compound, space group, system, theory, remark, result
Zr3InN, No. 221, -, DFT-HSE06, -, calculated band gap 0.00 eV
TiCuAl2, No. 123, -, DFT-HSE06, -, density of states within about 0.2 eV of the Fermi level 0.339 states/eV per atom; mean Fermi velocity 5.939 10⁵ m/s; shear modulus (Hill average) 78.60 GPa; Young's modulus (Hill average) 194.0 GPa; elastic constant C11 203.3 GPa; elastic constant C12 82.58 GPa
MgZn2O3, Immm, -, MACE-MPA-0 (machine-learned potential), -, volume 10.0 Å³ per atom
Ti3Cu4, I4/mmm, +1% uniaxial strain along [001], AM05, "doubtful: the run may have ended in a false, metastable or unconverged electronic or spin state", net magnetic moment 0.00 μB per atom